Compound	System	Functional	Remark	IIR per cell (in-plane, x + y) [km/mol]
α-cristobalite SiO2(101) with 4.9 NH2 per nm²	band of the symmetric N-H stretch of NH2 bonded to Si (2 modes per cell) at the reacting site after the step N-H* + HfCl4 → N-HfCl3* + HCl, 1.6 nm² cell	PBEsol	not checked against measurements; one of several forms of this termination; the product may have lower forms; rough, from few k-points	52